Experimentally, MnI2 (trigonal, P-3m1) has an ordered moment of 4.6 μB (for Mn, 1.3 K). Within r²SCAN+rVV10, tetragonal MnI$_{2}$ (I$\bar{4}$2d) is found to have a maximum local moment m$_{max}$ of 4.38 μB, a saturation magnetization of 0.00 T and a magnetic energy difference ΔE = E$_{other}$ − E$_{FM}$ (lowest-energy other order) of -63.3 meV per magnetic atom. Within DFT (r2SCAN), cubic LiIr$_{2}$Ge (Fm$\bar{3}$m) is found to have a phonon-limited resistivity at room temperature along the most conductive direction (r2SCAN) of 2.89 micro-ohm cm, a maximum-to-minimum directional resistivity ratio from the r²SCAN functional of 1, a phonon-limited resistivity at 77 K from the Ziman formula (r2SCAN) of 0.47 micro-ohm cm, a temperature coefficient of resistivity (TCR) due to electron-phonon scattering at room temperature, calculated with r2SCAN of 0.368 % per K, a Drude relaxation time at room temperature of 31.2 fs and a ħω_p (r²SCAN) of 7.37 eV. Sc2Rh6C (Fm-3m) was studied in r²SCAN+rVV10, where its crystal density equals 9.64 g/cm³, its energy relative to competing phases equals -104 meV atom⁻¹, its E$_{coh}$ equals 6.34 eV atom⁻¹ and its DOS at the Fermi level equals 0.55 per eV per atom. Within DFT (r2SCAN), trigonal Mg$_{3}$In$_{3}$N$_{2}$ (P$\bar{3}$m1) is found to have a crystal density of 5.22 g/cm³, an E$_{coh}$ of 3.17 eV atom⁻¹ and a DOS at the Fermi level of 0.268 per eV per atom.